formula; symmetry; system; functional; remark; result
SeTeZn2; P3m1; -; PET-OMat-S (machine-learned potential); -; "Voigt–Reuss–Hill shear modulus 22.65 GPa; isotropic Young's modulus in the Voigt–Reuss–Hill (VRH) scheme 58.51 GPa; elastic stiffness c11 79.32 GPa; elastic stiffness c12 35.48 GPa; elastic stiffness c13 24.18 GPa; elastic stiffness c33 94.38 GPa"
CdO2SeTi; P4/mmm; -; MACE-MPA-0 (machine-learned potential); -; bulk modulus B 97 GPa
HfN3Nb2; C2/m; -; PBEsol; -; formation energy from the elements -1.5 eV/atom
ZrGe3Si2N8; Pm; -; PBEsol; -; formation energy from the elements -0.6 eV/atom
Li2MgI4; P-42m; -; PBE; -; V/N 38 Å³ per atom
Al5AsN4; I-4; -; PBEsol; doubtful; directional harmonic mean hole mass ⟨1/m_h*⟩⁻¹ 1.642 m_0
N11Sn6Y3; P4bm; -; r2SCAN; -; calculated energy gap 1.3 eV
ReTe2 (rhenium ditelluride); Pa-3; -; r2SCAN; doubtful: it includes the strain energy of another functional's geometry; formation energy from the elements 0.2 eV/atom
Ga2In2O8Si; C2/m; -; PBEsol; -; "lattice parameter a 12.98 Å; lattice constant b 3.093 Å; cell parameter along the c axis 9.657 Å; crystal density 5.553 g/cm³; average distance from each atom to its closest neighbor 1.850 Å; ∠(a, c) of the conventional cell 125.9 degrees"
Bi2FeO6Sc; R3; -; r2SCAN+rVV10; -; largest on-site spin moment 4.091 μB
CrCuFeGa; P4mm; at a pressure of 4 GPa; PBE; -; "electronic DOS in a window of about ±0.4 eV centered on the Fermi energy 0.787 states/eV per atom; largest on-site spin moment 3.029 μB"
SrAl2ZrO6; R32; -; HSE06; -; calculated energy gap 5.1 eV